Relaxed structures from a DFT study of (CH3)2NNH2 adsorbed on Mo(110) precovered with 10.7 O per nm²

They can include metastable forms and reference structures, such as a clean host or a free molecule. Learned potentials proposed many of the starting structures, and made any amorphous part.

A slab (C2H8Mo64N2O12), relaxed in rev-vdW-DF2 with the first 32 atoms held:
88
Lattice="10.9074 0 0 -3.6358 10.2836 0 0 0 25" pbc="T T F"
Mo 0 0 6
Mo 2.727 0 6
Mo 5.454 0 6
Mo 8.181 0 6
Mo -0.909 2.571 6
Mo 1.818 2.571 6
Mo 4.545 2.571 6
Mo 7.272 2.571 6
Mo -1.818 5.142 6
Mo 0.909 5.142 6
Mo 3.636 5.142 6
Mo 6.363 5.142 6
Mo -2.727 7.713 6
Mo 0 7.713 6
Mo 2.727 7.713 6
Mo 5.454 7.713 6
Mo 0.909 1.285 8.226
Mo 3.636 1.285 8.226
Mo 6.363 1.285 8.226
Mo 9.089 1.285 8.226
Mo 0 3.856 8.226
Mo 2.727 3.856 8.226
Mo 5.454 3.856 8.226
Mo 8.181 3.856 8.226
Mo -0.909 6.427 8.226
Mo 1.818 6.427 8.226
Mo 4.545 6.427 8.226
Mo 7.272 6.427 8.226
Mo -1.818 8.998 8.226
Mo 0.909 8.998 8.226
Mo 3.636 8.998 8.226
Mo 6.363 8.998 8.226
Mo 7.268 2.547 10.443
Mo -1.8 5.122 10.446
Mo 2.74 0.017 10.469
Mo 5.448 0.01 10.454
Mo -0.873 2.559 10.477
Mo 1.816 2.574 10.471
Mo 4.547 2.57 10.465
Mo 3.66 5.111 10.467
Mo 6.39 5.106 10.483
Mo 0.89 5.163 10.486
Mo -2.69 7.68 10.467
Mo 0.012 7.73 10.451
Mo 2.743 7.71 10.459
Mo 5.502 7.662 10.483
Mo -3.599 10.25 10.491
Mo 4.569 10.257 10.48
Mo 9.145 1.142 12.648
Mo 2.747 3.925 12.624
Mo 1.892 6.456 12.562
Mo 6.407 1.233 12.704
Mo 3.672 1.309 12.726
Mo 8.189 3.596 12.651
Mo 5.499 3.81 12.736
Mo -0.089 3.868 12.707
Mo 7.421 6.258 12.704
Mo 4.641 6.425 12.728
Mo -0.754 6.576 12.729
Mo 6.517 8.828 12.736
Mo -1.704 9.025 12.673
Mo 1.058 9.034 12.735
Mo 3.751 8.986 12.658
Mo 0.912 1.378 12.816
O -1.778 5.124 13.706
O 10.43 0.249 13.884
O 2.283 0.279 13.891
O 5.001 0.337 13.936
O 7.744 0.303 13.876
O 6.832 2.864 13.936
O 3.966 2.977 13.911
O 5.971 5.453 13.906
O 3.124 5.57 13.854
O 0.636 7.417 13.919
O 7.914 7.9 13.867
O 5.011 8.061 13.908
N 1.012 2.254 14.91
H 1.996 2.476 15.129
N 0.196 3.459 15.055
H 9.357 2.255 15.263
H 1.883 4.714 15.404
H 0.692 1.513 15.556
C -1.048 3.086 15.773
H 9.194 3.956 15.787
H 0.301 5.402 15.84
C 0.908 4.487 15.852
H -0.799 2.787 16.807
H 1.035 4.139 16.892

A slab (C2H8Mo64N2O12), relaxed in rev-vdW-DF2 with the first 32 atoms held:
88
Lattice="10.9074 0 0 -3.6358 10.2836 0 0 0 25" pbc="T T F"
Mo 0 0 6
Mo 2.727 0 6
Mo 5.454 0 6
Mo 8.181 0 6
Mo -0.909 2.571 6
Mo 1.818 2.571 6
Mo 4.545 2.571 6
Mo 7.272 2.571 6
Mo -1.818 5.142 6
Mo 0.909 5.142 6
Mo 3.636 5.142 6
Mo 6.363 5.142 6
Mo -2.727 7.713 6
Mo 0 7.713 6
Mo 2.727 7.713 6
Mo 5.454 7.713 6
Mo 0.909 1.285 8.226
Mo 3.636 1.285 8.226
Mo 6.363 1.285 8.226
Mo 9.089 1.285 8.226
Mo 0 3.856 8.226
Mo 2.727 3.856 8.226
Mo 5.454 3.856 8.226
Mo 8.181 3.856 8.226
Mo -0.909 6.427 8.226
Mo 1.818 6.427 8.226
Mo 4.545 6.427 8.226
Mo 7.272 6.427 8.226
Mo -1.818 8.998 8.226
Mo 0.909 8.998 8.226
Mo 3.636 8.998 8.226
Mo 6.363 8.998 8.226
Mo 1.813 2.569 10.443
Mo 0.915 5.138 10.449
Mo 0.022 7.722 10.443
Mo -3.617 10.263 10.444
Mo 2.734 0.007 10.457
Mo -0.859 2.549 10.482
Mo 7.28 2.541 10.452
Mo 4.552 2.559 10.472
Mo -1.757 5.106 10.463
Mo 3.651 5.127 10.477
Mo 6.409 5.107 10.496
Mo -2.679 7.689 10.499
Mo 2.75 7.713 10.479
Mo 5.492 7.668 10.481
Mo 1.826 10.278 10.465
Mo 4.566 10.258 10.476
Mo 9.146 1.115 12.636
Mo 3.659 1.35 12.649
Mo 2.77 3.952 12.605
Mo 1.926 6.505 12.639
Mo 6.423 1.218 12.72
Mo 8.245 3.603 12.678
Mo 5.55 3.806 12.73
Mo 7.454 6.233 12.748
Mo 4.711 6.383 12.731
Mo -0.658 6.463 12.704
Mo 6.444 8.823 12.704
Mo 3.72 8.937 12.741
Mo -1.757 8.952 12.657
Mo 0.944 9.075 12.736
Mo 0.954 1.288 12.751
Mo 0.006 3.843 12.752
O -1.664 5.034 13.77
O 10.475 0.211 13.852
O 7.759 0.318 13.904
O 4.918 0.424 13.916
O 6.873 2.859 13.933
O 3.97 2.965 13.883
O 6.013 5.436 13.937
O 3.177 5.546 13.854
O 7.817 7.921 13.857
O 5.036 8.002 13.944
O -0.451 8.064 13.909
O 2.261 8.082 13.902
N 1.273 2.047 14.897
N 0.413 3.241 15.047
H 2.249 2.34 15.062
H 9.607 1.987 15.253
H 2.066 4.539 15.431
H 1.01 1.34 15.602
C -0.825 2.832 15.761
H 9.398 3.688 15.772
C 1.102 4.265 15.875
H 0.463 5.158 15.899
H -0.571 2.545 16.797
H 1.245 3.885 16.902

A slab (C2H8Mo64N2O12), relaxed in rev-vdW-DF2 with the first 32 atoms held:
88
Lattice="10.9074 0 0 -3.6358 10.2836 0 0 0 25" pbc="T T F"
Mo 0 0 6
Mo 2.727 0 6
Mo 5.454 0 6
Mo 8.181 0 6
Mo -0.909 2.571 6
Mo 1.818 2.571 6
Mo 4.545 2.571 6
Mo 7.272 2.571 6
Mo -1.818 5.142 6
Mo 0.909 5.142 6
Mo 3.636 5.142 6
Mo 6.363 5.142 6
Mo -2.727 7.713 6
Mo 0 7.713 6
Mo 2.727 7.713 6
Mo 5.454 7.713 6
Mo 0.909 1.285 8.226
Mo 3.636 1.285 8.226
Mo 6.363 1.285 8.226
Mo 9.089 1.285 8.226
Mo 0 3.856 8.226
Mo 2.727 3.856 8.226
Mo 5.454 3.856 8.226
Mo 8.181 3.856 8.226
Mo -0.909 6.427 8.226
Mo 1.818 6.427 8.226
Mo 4.545 6.427 8.226
Mo 7.272 6.427 8.226
Mo -1.818 8.998 8.226
Mo 0.909 8.998 8.226
Mo 3.636 8.998 8.226
Mo 6.363 8.998 8.226
Mo 4.487 2.574 10.448
Mo 4.559 10.269 10.434
Mo 2.737 0.008 10.46
Mo 5.458 0.007 10.456
Mo 1.785 2.55 10.454
Mo 7.223 2.573 10.502
Mo 9.959 2.571 10.488
Mo -1.772 5.111 10.497
Mo 0.967 5.121 10.458
Mo 3.693 5.112 10.477
Mo 6.398 5.132 10.462
Mo -2.65 7.713 10.455
Mo 0.082 7.722 10.453
Mo 2.813 7.698 10.461
Mo 5.531 7.71 10.476
Mo -3.622 10.28 10.483
Mo 6.274 1.223 12.535
Mo 1.047 8.912 12.641
Mo 0.865 1.202 12.674
Mo 9.022 1.175 12.668
Mo 2.349 3.781 12.662
Mo -0.469 6.428 12.665
Mo 2.261 6.42 12.688
Mo 4.964 6.419 12.7
Mo 7.67 6.458 12.659
Mo -1.68 8.925 12.711
Mo 6.497 8.94 12.741
Mo 3.756 8.966 12.723
Mo 3.571 1.239 12.787
Mo 5.147 3.723 12.779
Mo -0.36 3.752 12.825
Mo 7.791 3.852 12.807
O 0.945 5.059 13.684
O 3.641 5.077 13.696
O -1.818 5.302 13.714
O 6.406 5.12 13.758
O 2.173 0.264 13.909
O 7.497 0.398 13.877
O 10.391 0.353 13.894
O 9.133 2.79 13.885
O -0.309 8.046 13.899
O 2.355 8.049 13.909
O 5.098 8.016 13.934
O 7.852 8.019 13.942
N 5.022 2.981 14.946
N 4.085 1.848 15.096
H 5.67 0.456 15.369
H 5.93 2.715 15.351
H 2.458 3.194 15.351
H 4.671 3.791 15.482
C 2.9 2.319 15.849
H 0.406 10.171 15.832
C 4.727 0.745 15.852
H 2.165 1.507 15.866
H 4.914 1.055 16.897
H 3.192 2.594 16.879

A slab (C2H8Mo64N2O12), relaxed in rev-vdW-DF2 with the first 32 atoms held:
88
Lattice="10.9074 0 0 -3.6358 10.2836 0 0 0 25" pbc="T T F"
Mo 0 0 6
Mo 2.727 0 6
Mo 5.454 0 6
Mo 8.181 0 6
Mo -0.909 2.571 6
Mo 1.818 2.571 6
Mo 4.545 2.571 6
Mo 7.272 2.571 6
Mo -1.818 5.142 6
Mo 0.909 5.142 6
Mo 3.636 5.142 6
Mo 6.363 5.142 6
Mo -2.727 7.713 6
Mo 0 7.713 6
Mo 2.727 7.713 6
Mo 5.454 7.713 6
Mo 0.909 1.285 8.226
Mo 3.636 1.285 8.226
Mo 6.363 1.285 8.226
Mo 9.089 1.285 8.226
Mo 0 3.856 8.226
Mo 2.727 3.856 8.226
Mo 5.454 3.856 8.226
Mo 8.181 3.856 8.226
Mo -0.909 6.427 8.226
Mo 1.818 6.427 8.226
Mo 4.545 6.427 8.226
Mo 7.272 6.427 8.226
Mo -1.818 8.998 8.226
Mo 0.909 8.998 8.226
Mo 3.636 8.998 8.226
Mo 6.363 8.998 8.226
Mo 3.668 5.12 10.421
Mo 2.745 7.7 10.449
Mo 1.837 10.276 10.436
Mo 1.855 2.546 10.47
Mo 4.583 2.545 10.48
Mo -0.898 2.561 10.478
Mo 7.279 2.569 10.459
Mo -1.81 5.147 10.485
Mo 0.919 5.147 10.457
Mo 6.381 5.129 10.48
Mo -2.692 7.682 10.503
Mo 0.025 7.68 10.477
Mo 5.475 7.686 10.472
Mo -3.608 10.257 10.476
Mo -0.865 10.254 10.492
Mo 4.568 10.276 10.46
Mo 0.031 3.739 12.599
Mo 2.733 3.771 12.622
Mo 3.699 8.998 12.571
Mo 1.013 1.164 12.711
Mo 3.763 1.171 12.731
Mo 6.498 1.263 12.705
Mo 9.188 1.28 12.677
Mo 8.231 3.834 12.726
Mo 5.456 3.862 12.735
Mo 1.973 6.302 12.651
Mo 4.58 6.448 12.661
Mo 7.38 6.393 12.738
Mo -1.711 8.902 12.73
Mo 1.042 8.88 12.659
Mo 6.423 9.013 12.747
Mo -0.759 6.3 12.906
O 5.189 0.188 13.872
O 2.33 0.278 13.899
O 10.428 0.357 13.929
O 1.331 2.895 13.851
O 4.039 2.889 13.864
O 6.816 2.866 13.897
O 9.568 2.898 13.887
O 5.829 5.532 13.89
O -0.357 8.039 13.935
O 4.908 8.117 13.866
O 7.75 8.059 13.916
O 8.641 5.449 13.991
N 0.248 5.745 14.944
N 1.676 6.13 15.01
H 0.165 4.752 15.209
H 2.268 4.098 15.335
H 1.222 8.195 15.364
H -0.3 6.301 15.62
H 3.512 5.338 15.671
H 2.902 7.674 15.718
C 2.445 5.093 15.755
C 1.841 7.397 15.777
H 2.146 5.106 16.818
H 1.566 7.225 16.833

A slab (C2H8Mo64N2O12), relaxed in rev-vdW-DF2 with the first 32 atoms held:
88
Lattice="10.9074 0 0 -3.6358 10.2836 0 0 0 25" pbc="T T F"
Mo 0 0 6
Mo 2.727 0 6
Mo 5.454 0 6
Mo 8.181 0 6
Mo -0.909 2.571 6
Mo 1.818 2.571 6
Mo 4.545 2.571 6
Mo 7.272 2.571 6
Mo -1.818 5.142 6
Mo 0.909 5.142 6
Mo 3.636 5.142 6
Mo 6.363 5.142 6
Mo -2.727 7.713 6
Mo 0 7.713 6
Mo 2.727 7.713 6
Mo 5.454 7.713 6
Mo 0.909 1.285 8.226
Mo 3.636 1.285 8.226
Mo 6.363 1.285 8.226
Mo 9.089 1.285 8.226
Mo 0 3.856 8.226
Mo 2.727 3.856 8.226
Mo 5.454 3.856 8.226
Mo 8.181 3.856 8.226
Mo -0.909 6.427 8.226
Mo 1.818 6.427 8.226
Mo 4.545 6.427 8.226
Mo 7.272 6.427 8.226
Mo -1.818 8.998 8.226
Mo 0.909 8.998 8.226
Mo 3.636 8.998 8.226
Mo 6.363 8.998 8.226
Mo 1.813 2.528 10.448
Mo 4.531 2.556 10.433
Mo 6.366 5.137 10.432
Mo -2.695 7.724 10.442
Mo 10.905 0 10.481
Mo -0.899 2.557 10.47
Mo 7.257 2.585 10.488
Mo -1.803 5.131 10.473
Mo 0.958 5.11 10.497
Mo 3.692 5.099 10.472
Mo 0.05 7.695 10.483
Mo 2.802 7.662 10.503
Mo 5.496 7.706 10.483
Mo -0.902 10.275 10.464
Mo 1.826 10.273 10.466
Mo 4.573 10.268 10.461
Mo 6.353 1.247 12.514
Mo 2.716 3.581 12.612
Mo 8.12 3.938 12.594
Mo 1.017 8.879 12.642
Mo 0.946 1.206 12.729
Mo 9.086 1.305 12.729
Mo -0.72 6.438 12.66
Mo 4.864 6.406 12.711
Mo 7.537 6.524 12.659
Mo -1.719 8.974 12.716
Mo 3.709 8.951 12.743
Mo 6.461 9 12.744
Mo 3.696 1.153 12.826
Mo 5.312 3.705 12.786
Mo -0.044 3.846 12.755
Mo 2.094 6.246 12.752
O 6.561 5.08 13.748
O 3.592 5.121 13.762
O 7.563 0.422 13.866
O 10.398 0.377 13.931
O 1.298 2.874 13.908
O 9.345 3.009 13.893
O 0.518 5.473 13.881
O -0.364 8.039 13.877
O 2.313 7.978 13.883
O 5.054 8.021 13.928
O 7.808 8.048 13.945
O 2.279 0.268 13.97
N 5.442 2.768 14.921
N 4.406 1.73 15.124
H 6.363 2.347 15.118
H 5.83 0.159 15.335
H 3 3.279 15.503
H 5.315 3.524 15.616
C 4.957 0.564 15.859
H 2.478 1.637 15.949
C 3.326 2.33 15.942
H 0.534 10.082 15.891
H 5.235 0.856 16.887
H 3.696 2.495 16.97

A slab (Mo64O12), relaxed in rev-vdW-DF2 with the first 32 atoms held:
76
Lattice="10.9074 0 0 -3.6358 10.2836 0 0 0 25" pbc="T T F"
Mo 0 0 6
Mo 2.727 0 6
Mo 5.454 0 6
Mo 8.181 0 6
Mo -0.909 2.571 6
Mo 1.818 2.571 6
Mo 4.545 2.571 6
Mo 7.272 2.571 6
Mo -1.818 5.142 6
Mo 0.909 5.142 6
Mo 3.636 5.142 6
Mo 6.363 5.142 6
Mo -2.727 7.713 6
Mo 0 7.713 6
Mo 2.727 7.713 6
Mo 5.454 7.713 6
Mo 0.909 1.285 8.226
Mo 3.636 1.285 8.226
Mo 6.363 1.285 8.226
Mo 9.089 1.285 8.226
Mo 0 3.856 8.226
Mo 2.727 3.856 8.226
Mo 5.454 3.856 8.226
Mo 8.181 3.856 8.226
Mo -0.909 6.427 8.226
Mo 1.818 6.427 8.226
Mo 4.545 6.427 8.226
Mo 7.272 6.427 8.226
Mo -1.818 8.998 8.226
Mo 0.909 8.998 8.226
Mo 3.636 8.998 8.226
Mo 6.363 8.998 8.226
Mo 1.845 2.554 10.403
Mo -0.887 10.276 10.446
Mo 0.033 -0.001 10.467
Mo -0.881 2.569 10.462
Mo 4.546 2.551 10.485
Mo 7.279 2.557 10.468
Mo -1.787 5.124 10.467
Mo 0.908 5.134 10.454
Mo 3.649 5.122 10.485
Mo 6.395 5.111 10.491
Mo -2.684 7.696 10.494
Mo 0.011 7.714 10.455
Mo 2.745 7.706 10.48
Mo 5.491 7.687 10.493
Mo 1.827 10.275 10.47
Mo 4.567 10.27 10.482
Mo 0.921 1.225 12.643
Mo 9.125 1.16 12.649
Mo 0.091 3.775 12.572
Mo 1.897 6.487 12.639
Mo 6.413 1.227 12.72
Mo 3.616 1.343 12.681
Mo 8.272 3.66 12.747
Mo 5.555 3.813 12.717
Mo 2.738 3.91 12.669
Mo 7.379 6.286 12.738
Mo 4.677 6.385 12.741
Mo -1.762 8.922 12.655
Mo 3.707 8.946 12.742
Mo 6.438 8.859 12.722
Mo 0.93 9.067 12.735
Mo -0.696 6.405 12.781
O 10.508 0.277 13.838
O -1.31 4.786 13.801
O 7.754 0.323 13.894
O 4.918 0.416 13.903
O 6.879 2.871 13.922
O 4.028 2.97 13.855
O 5.997 5.444 13.93
O 3.16 5.533 13.851
O 7.807 7.922 13.862
O -0.446 8.029 13.896
O 5.022 8.014 13.939
O 2.253 8.071 13.884
